{"formula": "PtSeTe", "sg": "No. 156", "case": "(11-20) face, 9.8 Å film", "xc": "DFT (PBE)", "remark": "doubtful: it includes the strain energy of another functional's geometry", "surface energy per unit area [J/m^2]": 0.89}
{"formula": "intermetallic MnCoNi2", "sg": "No. 47", "case": "(1 1 0) face, 8.3 Å film", "xc": "PW91", "remark": "doubtful: it includes the strain energy of another functional's geometry", "surface energy per unit area [J/m^2]": 2.24}
{"formula": "fluorite-type In2Au", "case": "(1 1 1) face, 15.1 Å film", "xc": "r2SCAN meta-GGA", "remark": "doubtful: it includes the strain energy of another functional's geometry", "surface energy per unit area [J/m^2]": 0.63}
{"formula": "ZrMoN2 (zirconium molybdenum nitride)", "sg": "No. 187", "case": "(11-20) face, 6.0 Å film", "xc": "DFT (PBE)", "surface energy per unit area [J/m^2]": 1.58}
{"formula": "ordered In0.5Ga0.5Sb0.5As0.5", "sg": "No. 160", "case": "(11-20) face, 4.4 Å film", "xc": "MACE-MPA-0 (machine-learned potential)", "surface energy per unit area [J/m^2]": 0.30}
{"formula": "zinc-blende GaBi", "sg": "F-43m", "case": "(110) surface, 17.9 Å film", "xc": "DFT (PBE)", "remark": "doubtful: it includes the strain energy of another functional's geometry", "surface energy per unit area [J/m^2]": 0.32}
{"formula": "intermetallic TiTaRu2", "sg": "No. 123", "case": "(1 1 0) face, 6.6 Å film", "xc": "PET-MAD-S 1.6 (machine-learned potential)", "surface energy per unit area [J/m^2]": 2.55}
{"formula": "TaSnS2 (tantalum tin sulfide)", "sg": "No. 194", "case": "(11-20) face, 4.9 Å film", "xc": "DFT (PBEsol)", "surface energy per unit area [J/m^2]": 1.23}
{"formula": "ordered Mg0.5Zn0.5Se", "sg": "No. 166", "case": "(10-10) face, 5.5 Å film", "xc": "revPBE+D3(BJ)", "remark": "doubtful: it includes the strain energy of another functional's geometry", "surface energy per unit area [J/m^2]": 0.82}
{"formula": "ordered CuTe0.5Se0.5", "sg": "No. 187", "case": "(11-20) face, 4.1 Å film", "xc": "DFT (PBEsol)", "remark": "doubtful: it includes the strain energy of another functional's geometry", "surface energy per unit area [J/m^2]": 0.52}
{"formula": "BiSbSeTe2", "sg": "No. 8", "case": "(0 1 0) face, 8.5 Å film", "xc": "WC", "remark": "doubtful: it includes the strain energy of another functional's geometry", "surface energy per unit area [J/m^2]": 0.49}
{"formula": "WTa3O8 (tungsten tantalum oxide)", "sg": "No. 65", "case": "(0 1 0) face, 3.5 Å film", "xc": "DFT (PBE)", "surface energy per unit area [J/m^2]": 1.18}